MoNb2O8 (Cmm2) (-3.6% uniaxial strain along [010]) was studied in PET-MAD-S 1.6 (machine-learned potential), where its energy relative to the unstrained structure equals 14.71 meV atom⁻¹ and its uniaxial tensile stress (negative in compression) equals -9.264 GPa.
RbLiMoO4 (P31c) (+0.5% biaxial strain in the (0001) plane) was studied in MACE-MPA-0+D3(BJ) (machine-learned potential), where its energy relative to the unstrained structure equals 0.166 meV atom⁻¹ and its direction-averaged in-plane stress σ_ip (positive for tension) equals 0.290 GPa.
Fe4V3 (I4/mmm) (+2% biaxial strain in the (001) plane) was studied in PET-OMat-S (machine-learned potential), where its energy relative to the unstrained structure equals 8.844 meV atom⁻¹ and its direction-averaged in-plane stress σ_ip (positive for tension) equals 5.694 GPa.
Within GFN1-xTB (tight binding), CuPt7 (Fm-3m) (+3% biaxial strain in the (001) plane, other dimensions held) is found to have an energy relative to the unstrained structure of 34.53 meV atom⁻¹ and a direction-averaged in-plane stress σ_ip (positive for tension) of 9.249 GPa.
Within DFT-PBEsol, Ag2AuCu5In6Sn2 (Fmm2) (+2.4% biaxial strain in the (010) plane) (remark: doubtful) is found to have an energy relative to the unstrained structure of 5.974 meV atom⁻¹.
Within MACE-MPA-0 (machine-learned potential), AgCo4Ni3 (P3m1) (-2.25% biaxial strain in the (0001) plane) is found to have an energy relative to the unstrained structure of 15.87 meV atom⁻¹ and a direction-averaged in-plane stress σ_ip (positive for tension) of -10.07 GPa.
S2Se2Sn7Te3 (C2/m) (+3% uniaxial strain along [100]) was studied in DFT-PBEsol, where its energy relative to the unstrained structure equals 6.075 meV atom⁻¹ and its uniaxial tensile stress (negative in compression) equals 2.212 GPa.
A15 AuNb3 (+1.5% uniaxial strain along [001]) was studied in PET-OMat-S (machine-learned potential), where its energy relative to the unstrained structure equals 2.592 meV atom⁻¹ and its uniaxial tensile stress (negative in compression) equals 3.123 GPa.